First-principles data

According to r2SCAN+rVV10, the band of the bend of CH bonded to two C and Ru (mixed with the C-C stretch of CH bonded to two C and Ru; the 3rd highest in wavenumber of 6 such; 2 modes per cell) at the reacting site before the step O-Ru(C5H5)(CO)2* + H2O → O-Ru(OH)(CO)2* + CpH (earlier: RuCpEt(CO)2 binds at O-H and loses Et as C2H6) on SiO₂(101) (α-cristobalite, 4.9 single silanols/nm²) (slab model with a cell area of 1.6 nm²) has a contrib. of named motion to band of 70 %.